DFT results

Task: estimate the PBEsol ΔSCF on r2SCAN+rVV10 geometries result for a C atom (in CH3; bonded to 3 H, and to Si of the surface) of reacted AlMe3 (split into C2H7AlO (with OH from the slab, with no bond to the surface) and CH3 (on Si)) on Si0.5Ge0.5(100) with every Si–Ge dimer saturated by OH (on Si) and H (on Ge), adjacent dimers in a row oppositely oriented (coverage 0.82 × 10¹⁴ cm⁻²) (remark: not checked against measurements; one random arrangement of the alloy; other products may be lower).
Answer: ΔBE(C 1s) vs. C bonded to 3 H and Al in AlMe3(g) -0.99 eV

Q: What does ωB97M-V/C-PCM//B3LYP-D4 give for the aqueous cleavage of the Y-O bond of YCl2(H2O)-OY(OH)2(H2O) (a cluster model of Y2O3) by H3PO4 (3 further explicit waters, etchant at 1 mol/L, an alternative to the lowest path found, a path on which the metal first binds the new group) (remark: this method missed its lab check; the metal has fewer neighbors than in many solids, so may react far more easily than its film; the metal may hold too few waters; ωB97M-V's barriers on metals are below measured ones; forms with a further bridge, which can be much lower, were left out)?
A: The effective activation Gibbs energy at 25 °C (maximum rise above the lowest preceding minimum, reactants included) is 71.7 kJ/mol.

Q: What does HSE06 + one-dimensional multiphonon theory give for a Ge–F defect pair (Ge_{Si}–F_{i}) in c-Si (N↑ − N↓ equivalent to 1 μB at q = 0 and 0 μB at q = -1, higher-lying local minimum at q = -1) (remark: one charge is never the lowest (negative U); it has rearranged away from the named sites; the pair isn't bound at some charges; one charge would lose its carrier to a band; such values missed their lab check badly, and real capture can be far faster)?
A: The electron capture cross section by direct multiphonon emission at 300 K for the defect in charge state 0 is 1e-15 cm², the electron capture cross section by direct multiphonon emission at 150 K for the defect in charge state 0 is 1.9e-16 cm², the electron capture cross section by direct multiphonon emission at 450 K for the defect in charge state 0 is 1.5e-15 cm², the direct multiphonon electron capture coefficient at 300 K for the defect in charge state 0 is 2.1e-08 cm³/s and the apparent activation energy for thermally activated electron capture, from σn(T) near 300 K, capture at charge 0 is 0.04 eV.

Q: What does r2SCAN give for V_Si near the Al2O3/Si(001) interface (8.6 Å into the Si from interface 2, the lower (001) face of Si against Al2O3, at a site bonded to 4 Si, Fermi level at the VBM of Si, against Si) (remark: one site in one model; a broken-symmetry spin state; not checked against measurements)?
A: The E_f (q = 0) is 4.03 eV.